Simulation summary

1. Sr3Si4 (Immm): r2SCAN abs. cross section per particle volume (small sphere in water, 400–700 nm) 10 μm²/μm³, abs. cross section per particle volume (small sphere in water, 700–1350 nm) 13 μm²/μm³
2. ScRh5Zn4 (P4/mmm): r2SCAN abs. cross section per particle volume (small sphere in water, 400–700 nm) 19 μm²/μm³, abs. cross section per particle volume (small sphere in water, 700–1350 nm) 6.7 μm²/μm³
3. TiNiSi-type ScRuSi: r2SCAN abs. cross section per particle volume (small sphere in water, 400–700 nm) 13 μm²/μm³, abs. cross section per particle volume (small sphere in water, 700–1350 nm) 5.6 μm²/μm³
4. La2PdGa2 (C2/m): r2SCAN abs. cross section per particle volume (small sphere in water, 400–700 nm) 15 μm²/μm³, abs. cross section per particle volume (small sphere in water, 700–1350 nm) 4.2 μm²/μm³
5. Mg2InGa6 (Immm): r2SCAN abs. cross section per particle volume (small sphere in water, 400–700 nm) 8.2 μm²/μm³, abs. cross section per particle volume (small sphere in water, 700–1350 nm) 2.9 μm²/μm³
6. ScRuPdAl (F-43m): r2SCAN abs. cross section per particle volume (small sphere in water, 400–700 nm) 17 μm²/μm³, abs. cross section per particle volume (small sphere in water, 700–1350 nm) 6.2 μm²/μm³
7. BaMg2Zn2Sn2 (R-3m): r2SCAN abs. cross section per particle volume (small sphere in water, 400–700 nm) 9.2 μm²/μm³, abs. cross section per particle volume (small sphere in water, 700–1350 nm) 3.2 μm²/μm³
8. Sr2Pt4Si2As (I-4m2): r2SCAN abs. cross section per particle volume (small sphere in water, 400–700 nm) 21 μm²/μm³, abs. cross section per particle volume (small sphere in water, 700–1350 nm) 6.5 μm²/μm³
9. CrAu8 (I4/mmm): r2SCAN abs. cross section per particle volume (small sphere in water, 400–700 nm) 27 μm²/μm³, abs. cross section per particle volume (small sphere in water, 700–1350 nm) 3.0 μm²/μm³
10. Ni8As2P (Immm): r2SCAN abs. cross section per particle volume (small sphere in water, 400–700 nm) 19 μm²/μm³, abs. cross section per particle volume (small sphere in water, 700–1350 nm) 4.5 μm²/μm³
11. TiNbMnCo (P4mm): r2SCAN abs. cross section per particle volume (small sphere in water, 400–700 nm) 7.4 μm²/μm³, abs. cross section per particle volume (small sphere in water, 700–1350 nm) 3.7 μm²/μm³
12. Hf2Pd8P (Immm): r2SCAN abs. cross section per particle volume (small sphere in water, 400–700 nm) 10 μm²/μm³, abs. cross section per particle volume (small sphere in water, 700–1350 nm) 5.8 μm²/μm³
13. Sr2Cu4SnGe3 (P-4m2): r2SCAN abs. cross section per particle volume (small sphere in water, 400–700 nm) 26 μm²/μm³, abs. cross section per particle volume (small sphere in water, 700–1350 nm) 5.8 μm²/μm³
14. Ta3Nb2W4 (C2/m): r2SCAN abs. cross section per particle volume (small sphere in water, 400–700 nm) 12 μm²/μm³, abs. cross section per particle volume (small sphere in water, 700–1350 nm) 4.8 μm²/μm³
15. Ti5Fe3 (P4/mmm): r2SCAN abs. cross section per particle volume (small sphere in water, 400–700 nm) 8.5 μm²/μm³, abs. cross section per particle volume (small sphere in water, 700–1350 nm) 3.5 μm²/μm³
16. Zr4NiN2 (Cmcm): r2SCAN abs. cross section per particle volume (small sphere in water, 400–700 nm) 16 μm²/μm³, abs. cross section per particle volume (small sphere in water, 700–1350 nm) 5.7 μm²/μm³
17. Li2La3Pb4 (C2/m): r2SCAN abs. cross section per particle volume (small sphere in water, 400–700 nm) 13 μm²/μm³, abs. cross section per particle volume (small sphere in water, 700–1350 nm) 4.6 μm²/μm³
18. Y3Si5 (Fdd2): r2SCAN abs. cross section per particle volume (small sphere in water, 400–700 nm) 13 μm²/μm³, abs. cross section per particle volume (small sphere in water, 700–1350 nm) 5.0 μm²/μm³
19. PrRhSi2 (Cmcm): r2SCAN abs. cross section per particle volume (small sphere in water, 400–700 nm) 18 μm²/μm³, abs. cross section per particle volume (small sphere in water, 700–1350 nm) 8.1 μm²/μm³
20. InSn3 (I4/mmm): r2SCAN abs. cross section per particle volume (small sphere in water, 400–700 nm) 4.2 μm²/μm³, abs. cross section per particle volume (small sphere in water, 700–1350 nm) 1.5 μm²/μm³
21. Hf3Cu2Al7 (R-3m): r2SCAN abs. cross section per particle volume (small sphere in water, 400–700 nm) 11 μm²/μm³, abs. cross section per particle volume (small sphere in water, 700–1350 nm) 3.6 μm²/μm³
22. Ta2Zn3Al (P63/mmc): r2SCAN abs. cross section per particle volume (small sphere in water, 400–700 nm) 13 μm²/μm³, abs. cross section per particle volume (small sphere in water, 700–1350 nm) 5.2 μm²/μm³
23. GdMgNi4 (F-43m): r2SCAN abs. cross section per particle volume (small sphere in water, 400–700 nm) 20 μm²/μm³, abs. cross section per particle volume (small sphere in water, 700–1350 nm) 4.1 μm²/μm³
24. La2MnGa6 (Fm-3m): r2SCAN abs. cross section per particle volume (small sphere in water, 400–700 nm) 14 μm²/μm³, abs. cross section per particle volume (small sphere in water, 700–1350 nm) 4.5 μm²/μm³